Calculated properties

Within transition-state theory on r²SCAN+rVV10 (no better than guessing on published processes), the initial uptake of HfI4 after the inhibitor (dimethylamino)trimethylsilane (100 Pa; a full layer wherever it stays) on clean Ru(0001) compared with amorphous HfO2 with an OH density of 6.7 nm⁻² (under 10 Pa of precursor) (remark: this method missed its lab check on sticking probabilities; first steps on ideal surfaces, not a film's selectivity; one patch of a glass that a learned potential made; this approach missed its lab check on selectivity; uptake on HfO2 is rough; uptake on Ru(0001) is rough) is found to have a lg of the substrate-to-substrate uptake rate ratio, Ru(0001) divided by HfO2, T = 150 °C of 4.8 and a lg of the substrate-to-substrate uptake rate ratio, Ru(0001) divided by HfO2, T = 250 °C of 4.5.